bare Pt(111), reaction [C5H6O2]H* + MoO2Cl2 → [C5H6O2]MoOCl2(OH)* at a full inhibitor layer of acetylacetone (enol) (bound by Hacac → C5H7O2* + ½ H2; 2.4 per nm²), 1.67 nm² cell, gas at 10 Pa | transition-state theory on rev-vdW-DF2//r²SCAN+rVV10 (remark: not checked against measurements; the product can fall back, so it assumes a further step that takes 1 s; with estimated vibrations) | log10 of the net rate per site in s⁻¹, ignoring competing reactions (250 °C) -7.4 | log10 of the net rate per site in s⁻¹, ignoring competing reactions (400 °C) -8.7 | log10 of the net rate per site in s⁻¹, ignoring competing reactions (550 °C) -9.4
amorphous Si₃N₄ with surface densities of 4.3 NH₂ and 4.3 NH per nm², reaction RuCpEt(CO)2 → RuC9H10O2* (in which the surface's Si-N bond parts; RuCpEt(CO)2 = dicarbonyl(cyclopentadienyl)(ethyl)ruthenium) at a full inhibitor layer of acetic acid (bound by AcOH + NH2* → C2H3O2* + NH3; 4.3 per nm²), less one molecule per cell,, 1.16 nm² supercell | optB88-vdW//r²SCAN+rVV10 (remark: not checked against measurements; its edge-sharing tetrahedra may be unusually reactive; one patch of a glass that a learned potential made; the slab has a lower form) | transition-state energy (relative to the separated reactants) 0.49 eV | activation barrier (from the adsorbed state) 1.51 eV | shift of the transition-state energy by the inhibitor (inhibited less uninhibited surface, each at its best site) 0.26 eV | reaction energy (from the separated reactants to the adsorbed products) -0.90 eV
calcium disilicide (I4₁/amd, No. 141), r2SCAN lattice parameters and atomic positions | HSE06 + Boltzmann transport with a constant mean free path (remark: not checked against measurements) | transverse orbital magnetoresistance Δρ/ρ (averaged over three axes, with field times mean free path at 100 T nm) 2.4 % | transverse orbital magnetoresistance Δρ/ρ (averaged over three axes, with field times mean free path at 1000 T nm) 48 % | longitudinal orbital magnetoresistance Δρ/ρ (averaged over three axes, with field times mean free path at 100 T nm) 0.97 % | longitudinal orbital magnetoresistance Δρ/ρ (averaged over three axes, with field times mean free path at 1000 T nm) 17 %
a-SiO₂ (4.1 OH/nm²), B atom (bonded to 3 H, and to O of the surface) of intact adsorbed BH3, θ = 0.69 nm⁻² | r²SCAN on r²SCAN+rVV10 geometries (remark: one small patch, and a learned potential made the glass; the surface is metastable, as it has a lower form; at best metastable, as a reacted form is lower) | Bader charge of B (ground state) 1.88 e | Bader charge of B (with the core hole, counting its charge) 0.23 e | adsorbate's gain of Bader electrons with the core hole (which overstates the charge transfer) 0.33
tungsten impurity at the (101̄2)[12̄10] symmetric tilt boundary in hexagonal close-packed ruthenium, 1 solute atom per 0.69 nm² | DFT-PBEsol (remark: only its sign in r2SCAN was checked against measurements) | Rice-Wang change in the work of separation per solute atom (negative if embrittling) (solute at its most stable site on either fracture surface) -0.09 eV
a-HfO₂ (6.7 OH/nm²), reaction C6H15OSi* + H* → C6H16OSi at a full inhibitor layer of butyl(dimethylamino)dimethylsilane (bound by SiMe2(nBu)(NMe2) + H* → SiC6H15* + C2H7N; 2.5 per nm²), 1.19 nm² supercell | rev-vdW-DF2//r²SCAN+rVV10 (remark: r2SCAN+rVV10 missed its lab check on layers' densities and losses; one patch of a glass that a learned potential made; other bonds change too) | reaction energy (to the separated products) 1.39 eV | desorption energy of the gaseous product 1.20 eV
H-passivated Si(100)-2×1 with each dimer atom bonded to one H, bis(ethylcyclopentadienyl)ruthenium adsorbed on a full inhibitor layer of butylphosphonic acid (bound by BuPO3H2 + H* → PC4H10O3* + H2; 5.1 per nm²), 1.18 nm² supercell | transition-state theory on r²SCAN+rVV10 (remark: not checked against measurements; with estimated vibrations) | log10 of the rate constant of molecular desorption in s⁻¹ (150 °C) 12.2
Si-O bond breaking by H2O in the water-solvated SiF₃-OSiH₃ cluster model of SiO₂, extra explicit H2O: 3, medium: pure water, mechanism: associative | LC-ωPBE-D3(BJ)/SMD//B3LYP-D4 (remark: this method missed its lab check; in ωB97M-V/SMD it lies below a neighboring minimum, so is no barrier from that side) | Gibbs energy of the second transition state relative to the separated reactants (H transfer, 25 °C) 5.0 kJ/mol
clean GaSb(110), reaction GaCH3(g) → GaCH3* (adsorption of a growth species), 1.58 nm² cell | HSE06-D3(BJ)//r²SCAN+rVV10 (remark: not checked against measurements) | adsorption energy (negative if bound) -1.86 eV
a-InGaZnO₄ cooled at a rate of 270 × 10¹² K/s, O atom (bonded to 1 In and 2 Ga; 3.30 Å from the defect) at an O vacancy holding two H (charge +2; as one H on metal and a hydroxyl; the missing O was bonded to 2 In and 2 Ga; nearest metals Ga at 1.8 Å, In at 2.0 Å, Ga at 2.4 Å, In at 2.6 Å and In at 3.7 Å) | DFT-r2SCAN (remark: such values missed their lab check; a learned potential made the glass) | quadrupole coupling C_Q of ¹⁷O 5.66 MHz | field-gradient asymmetry η 0.20
reaction Fe(C₂H₄)(CO)₃(g) → Fe(C₂H₄)(CO)₂(g) + CO(g) | ωB97M-V//ωB97X-D3(BJ) (remark: not checked against measurements; a ground state's spin is unsure) | bond dissociation energy at 0 K 0.97 eV
adsorbate-free Ge(100) with buckled Ge-Ge dimers in a p(2×2) arrangement, C atom (bonded to H and 2 O) of intact adsorbed HCOOH, θ = 0.78 nm⁻² | r²SCAN on r²SCAN+rVV10 geometries (remark: less sure, as electrons probably drifted into a level that the hole pulls down) | Bader charge of C (with the core hole, counting its charge) 0.41 e | adsorbate's gain of Bader electrons with the core hole (which overstates the charge transfer) 0.73